{"formula": "Sc3SbSe2", "sg": "C2/c", "xc": "r2SCAN+rVV10", "formation energy [eV per atom]": -1.59}
{"formula": "Au3Cs2Sn2", "sg": "P2_1/c", "xc": "r²SCAN", "net magnetic moment [μB per atom]": 0.00}
{"formula": "IrMnO4", "sg": "I4_1md", "xc": "r²SCAN", "shear modulus [GPa]": 112, "Young's modulus [GPa]": 295}
{"formula": "NaCl-type CdTe", "expt.": "CdTe (zinc blende, F-43m): band gap = 1.5 eV", "xc": "HSE", "calculated band gap [eV]": 0.00}
{"formula": "BaHfO9Si3", "sg": "P-6c2", "xc": "HSE", "calculated least direct gap [eV]": 6.67, "calculated band gap with spin-orbit coupling [eV]": 6.48}
{"formula": "ordered LiTa0.5Nb0.5O3", "sg": "R3", "case": "tin at the tantalum position (Sn_Ta)", "xc": "r2SCAN, against HSE06's band edges", "defect's donor level, below the conduction-band bottom [eV]": 4.20, "defect's acceptor level, above the valence-band top [eV]": 1.17, "defect's deepest level, from the nearer band edge [eV]": 1.17, "peak of the defect's emission [eV]": 2.61, "defect's classical barrier to capture [eV]": 1.29}
{"formula": "Bi4GeTe7", "sg": "P-3m1", "expt.": "density = 7.61 g/cm³ (hexagonal)", "xc": "r2SCAN+D4", "density [g/cm³]": 7.36, "energy above competing phases [meV/atom]": 15}
{"formula": "CrInMgO4", "sg": "Imma", "xc": "r2SCANh", "formation energy [eV per atom]": -2.38}
{"formula": "K2O3Zn2", "sg": "P2_1/c", "xc": "HSE", "calculated band gap [eV]": 3.10}
{"formula": "CdGeO6Te", "sg": "P312", "xc": "r2SCAN+rVV10", "net magnetic moment [μB per atom]": 0.00}
{"formula": "FeCo6Si3", "sg": "P21/m", "xc": "r²SCAN", "formation energy [eV per atom]": -0.29}
{"formula": "TaW4", "sg": "I4/m", "case": "(3 1 2) facet", "xc": "r²SCAN", "surface energy [J/m²]": 3.68}
{"formula": "AuBPd4", "sg": "C2/m", "xc": "r²SCAN", "density [g/cm³]": 12.27, "cohesive energy [eV/atom]": 4.56, "states at Fermi level [per eV per atom]": 0.306}
{"formula": "BiSiTe3", "sg": "P-31m", "xc": "HSE06+D3", "net magnetic moment [μB per atom]": 0.00}
{"formula": "Pd8Au2Hg", "sg": "C2/m", "xc": "r²SCAN", "bulk modulus [GPa]": 169}
{"formula": "AsScTi", "sg": "I4/mmm", "xc": "r²SCAN", "bulk modulus [GPa]": 112}
{"formula": "Nb7Rh", "sg": "R-3m", "case": "(11-20) facet", "xc": "r²SCAN", "remark": "on the Nb3Rh side of (11−20), next to Nb", "barrier to splitting adsorbed N2 in r2SCAN [eV]": 0.71, "transition-state energy for splitting N2 in r2SCAN [eV]": -2.328, "energy of N2's fragments side by side in r2SCAN [eV]": -4.39}
{"formula": "PtSc2Sn", "sg": "Fm-3m", "xc": "r2SCAN+rVV10", "shear modulus [GPa]": 22, "Young's modulus [GPa]": 61}
{"formula": "BN2Na3", "sg": "P2_1/c", "xc": "r²SCAN", "net magnetic moment [μB per atom]": 0.00}
{"formula": "CuGaOS", "sg": "P2_1/c", "case": "interstitial hydrogen atom (H_i)", "xc": "the study of a defect (r2SCAN, against HSE06's band edges)", "defect's formation energy in mid-gap, under the growth that favours it [eV]": 1.47}
{"formula": "CaSnSr", "sg": "Pnma", "case": "(1 1 2) facet", "xc": "r²SCAN", "surface energy [J/m²]": 0.72}
{"formula": "Zr3GeO8", "sg": "I-42m", "xc": "r2SCANh", "net magnetic moment [μB per atom]": 0.00}
{"formula": "Li11Nb12O36", "sg": "P1", "xc": "r²SCAN", "formation energy [eV per atom]": -2.75}
{"formula": "PdHfTe2", "sg": "P21/c", "xc": "r2SCAN+rVV10", "formation energy [eV per atom]": -0.80}